We ran GGA-PBE on SrAuSi3 in I4mm and found that its average DOS within approximately ±0.4 eV of the Fermi level is 0.289 states/eV per atom.
We ran LDA on a sheet of TiWTe3S and found that its average DOS within approximately ±0.4 eV of the Fermi level is 0.582 states/eV per atom.
When In$_{2}$Te$_{3}$ in Immm is calculated with GGA-PBE, the average DOS within approximately ±0.4 eV of the Fermi level is 0.520 states/eV per atom.
When a Sb substitutional on W (site 2 of 2) in NbW$_{2}$MoSe$_{8}$ in P3m1 (site fraction 1/8) is calculated with r²SCAN+D3(BJ) (remark: doubtful), the average DOS within approximately ±0.4 eV of the Fermi level is 0.277 states/eV per atom.
We ran RPBE on a neutral Ga-on-Al antisite defect in GaAlPN in Pmm2 (32 atoms per supercell) (remark: doubtful) and found that its average DOS within approximately ±0.4 eV of the Fermi level is 0.046 states/eV per atom.
When a Te substitutional on I (site 2 of 2) in Ru$_{2}$Br$_{3}$I$_{3}$ in Amm2 (dopant: Te, 16.7%) is calculated with PBE+D3(BJ), the average DOS within approximately ±0.4 eV of the Fermi level is 0.686 states/eV per atom.
We ran LDA on an Al substitutional on Ga (site 3 of 3) in Y$_{2}$CoGa$_{8}$ in Cmmm (site fraction 1/24) and found that its average DOS within approximately ±0.4 eV of the Fermi level is 0.323 states/eV per atom.
When a Sb substitutional on Te (site 4 of 8) in WMoTe$_{4}$ in Pm (site fraction 1/16) is calculated with PBE+D3(BJ) (remark: doubtful: the k-mesh, or the interpolation on it, may be too coarse), the average DOS within approximately ±0.4 eV of the Fermi level is 0.331 states/eV per atom.
We ran PBE+D3(BJ) on a Fe substitutional on Mo (site 2 of 2) in TiMo$_{2}$NbS$_{8}$ in P3m1 (site fraction 1/6) and found that its average DOS within approximately ±0.4 eV of the Fermi level is 0.417 states/eV per atom, its DOS spin polarization near E$_{F}$ is 16.07 %, its total magnetic moment per cell is 1.658 μB and its maximum atom-resolved spin moment is 1.167 μB.
We ran optB88-vdW on a Ni substitutional on Cu in SrCuP in P6$_{3}$/mmc (dopant: Ni, 25%) and found that its average DOS within approximately ±0.4 eV of the Fermi level is 0.253 states/eV per atom.
We ran LDA on a W substitutional on Ti in TiNbCN in P3m1 (site fraction 1/9) and found that its average DOS within approximately ±0.4 eV of the Fermi level is 0.346 states/eV per atom.
When VNbSe$_{4}$ in P-6m2 is calculated with PBE+D3(BJ), the average DOS within approximately ±0.4 eV of the Fermi level is 0.596 states/eV per atom, the DOS spin polarization near E$_{F}$ is -14.15 % and the maximum atom-resolved spin moment is 0.825 μB.
When the neutral S vacancy (next to 1 Mo and 2 W) in NbW$_{2}$MoS$_{8}$ in Pmm2 (24 atoms per supercell) is calculated with PBE+D3(BJ), the average DOS within approximately ±0.4 eV of the Fermi level is 0.283 states/eV per atom.
We ran rVV10 on a Sb substitutional on Te in WZrS$_{2}$Te$_{2}$ in P-6m2 (site fraction 1/8) (remark: doubtful) and found that its average DOS within approximately ±0.4 eV of the Fermi level is 0.540 states/eV per atom.
We ran GGA-PBE on a neutral Si-on-Ni antisite defect in FeNiSi$_{4}$ in R-3m (24 atoms per supercell) and found that its average DOS within approximately ±0.4 eV of the Fermi level is 0.369 states/eV per atom.
When WTi$_{3}$Si$_{4}$ in Pmm2 is calculated with r²SCAN+rVV10, the average DOS within approximately ±0.4 eV of the Fermi level is 0.501 states/eV per atom.